Calculated properties

Formula & Symmetry & Case & Functional & Remark & Result \\
\hline
outward C diffusion at W(110) & - & 1.8 C atoms/nm², from the lowest-energy site at a depth of 2.15–4.3 Å to the lowest-energy site within 2.15 Å below the surface & r²SCAN+rVV10 on rescaled rev-vdW-DF2 geometries & - & overall activation barrier E$_{a}$ (not ZPE-corrected) 1.82 eV \\
4H-silicon carbide & P6$_{3}$mc & vacancy-Cl pair (Vac$_\text{Si}$–Cl$_\text{C}$), 4H stacking, Q = +1 e, electron spin 1, lattice positions Si (hexagonal) and C (quasi-cubic), symmetry ≈ Cs & DD-PBE0 on HSE06 geometries & - & total spin population on the C atoms 1.86 electrons; total spin population on the Cl atoms 0.02 electrons; total spin population on the Si atoms 0.12 electrons \\
F occupying the oxygen site in amorphous 1:1:2 In-Ga-Zn oxide & - & site: O, original neighbors: Zn 1.94 Å, Zn 2.00 Å, In 2.12 Å, Ga 2.14 Å, Fermi level: CBM, reference states: ½F$_{2}$ and ½O$_{2}$ & HISS & a learned potential made the glass; not checked against measurements; one site in one model; includes a lasting rearrangement of the glass & formation energy of the defect in the +1 charge state -0.24 eV \\
Ruddlesden-Popper phase Sr$_{2}$TiO$_{4}$ with 2 Ba substituted for Sr in a cell of 4 formula units & - & lowest arrangement found, stress-free, space group Pmma, the ideal Ruddlesden-Popper cell's axes a ≤ b & r²SCAN+rVV10 & this method missed its lab check & soft-mode wavenumber along a 105 cm-1; soft-mode frequency along the b axis 105 cm-1; soft-mode wavenumber along c 211 cm-1; soft-mode fraction of the ionic dielectric tensor component ε$_{ion}$,aa 0.28; relative weight of the soft mode in the phonon part of the permittivity (E ∥ b) 0.28; c-axis soft-mode contribution normalized to the c-axis ionic dielectric constant 0.37 \\
iridium & Fm$\bar{3}$m & La diffusion by exchange with a vacancy, occupying the Ir lattice site, associated with a missing Ir atom & PBEsol on r²SCAN geometries & not checked against measurements; may not be converged with the cell's size & binding energy of the solute–vacancy pair (positive values mean binding) 1.07 eV \\
cubic zinc-blende Ga$_{0.75}$Sc$_{0.25}$N with 4.17% of the cations substituted by Gd & - & cell and ions relaxed to zero stress, single Ga$_{34}$Sc$_{12}$Gd$_{2}$N$_{48}$ SQS cell & r²SCAN+rVV10 & - & cell volume divided by the number of cation sites 24.61 Å³ \\
non-crystalline InGaZnO$_{4}$ & - & In atom (bonded to 6 O; 3.59 Å from the defect) at an O vacancy (charge 0; the missing O was bonded to 2 Ga and 1 Zn; nearest metals Ga at 1.4 Å, Ga at 1.5 Å, Zn at 2.8 Å, In at 2.9 Å and In at 3.4 Å) & r2SCAN & such values missed their lab check, which had only other elements; a learned potential made the glass; includes a lasting rearrangement of the glass; the sign means little, as η is near 1 & C_Q(¹¹⁵In) 174 MHz; asymmetry parameter η of the electric field gradient tensor 0.93 \\
surface-hydroxylated m-ZrO$_{2}$($\bar{1}$11) (4.5 OH_br/nm²) & - & surface Zr atom (bonded to 6 O, and to O of the adsorbate; 1.6 Å below the adsorbate-free surface's top heavy atom; one of 2 alike) beside intact adsorbed HCOOH, surface coverage 0.75 nm⁻² & HSE06 ΔSCF on r²SCAN+rVV10 geometries & its lab check passed, but had no case like this; at best metastable, as a reacted form is lower; a bond of the surface opens; less sure for a transition metal in a compound & XPS chemical shift of Zr 3d5/2 from the substrate component 0.23 eV \\